{"compound": "rhombohedral Sr₃Al₂Hf₃O₁₂", "space_group": "R3, rhombohedral", "system": "neutral vacant aluminum site (Va_Al) (site 1 of 2), vs. pure elements, 40 atoms/cell", "method": "MACE-MPA-0 (machine-learned potential)", "defect formation enthalpy ΔHf [eV]": 9.06}